formula	symmetry	case	method	remark	isotropic ¹¹⁵In hyperfine coupling a [MHz]	axial ¹¹⁵In hyperfine coupling b (A∥ = a + 2b) [MHz]
InGaZnO4	P2/m	W on In's site next to Zn on Ga's site, Ga and Zn ordered in rows, charge 0, spin 1, on the In site with 6 O at a mean 2.19 Å, about Cs symmetry, nucleus: In with 6 O at 2.14 to 2.21 Å, 3.32 Å from the atom with the most spin, mean of 2 alike	PBEsol on HSE06 geometries	sensitive to the k-mesh; the isotropic part lacks core polarization	461	3.07
bixbyite In2O3	Ia-3	molybdenum dopant on an indium site (Mo(In)), charge +2, spin 1/2, on the In site with 6 O at a mean 2.19 Å, about C2 symmetry, nucleus: In with 6 O at 2.17 to 2.22 Å, 5.12 Å from the atom with the most spin	HSE06	the isotropic part lacks core polarization	7.44	0.24
zinc-blende InP	F-43m	In on P's site, charge -1, spin 1/2, about Cs symmetry, nucleus: In with 4 In at 2.63 to 2.79 Å, part of the defect and with the most spin	PBEsol on HSE06 geometries	the isotropic part lacks core polarization	-40.7	122